According to DFT-r2SCAN, tetragonal Pt-Cu-Al compound Pt2CuAl (space group P4/mmm, tetragonal) (remark: doubtful: it includes the strain energy of another functional's geometry) has an E_f of -0.74 eV/atom. According to DFT (LDA), monoclinic RbAgY2F8 (rubidium silver yttrium fluoride) (space group P2/m, monoclinic) (1 + 1 superlattice) has an E_f of -3.71 eV/atom. According to WC, monoclinic Nb2AsP (space group Cm, monoclinic) (remark: doubtful: it includes the strain energy of another functional's geometry) has an E_f of -0.90 eV/atom. At the PET-OMat-S (machine-learned potential) level, BaSrPt2AsP (space group P-3m1) (2 + 2 superlattice) shows an E_f of -1.01 eV/atom.